DFT results

InGaZnO$_{4}$ (amorphous, quench rate = 3 K/ps), In atom (bonded to 5 O; to 4 O without the defect; 3.37 Å from the defect) at an O vacancy (charge +2; the missing O was bonded to 2 In and 1 Zn; nearest metals In at 2.2 Å, Zn at 2.5 Å, Ga at 2.9 Å, In at 3.4 Å and Zn at 3.5 Å) / r2SCAN (remark: not checked against measurements; a learned potential made the glass; without the cell's charged background, about 0.2 eV higher per unit of positive charge; with the core hole its sign may differ) / initial-state indium 1s core-electron binding energy minus its mean value in the film without defects 0.42 eV / In 1s binding energy shift without final-state effects, relative to the same atom in the absence of the defect 0.48 eV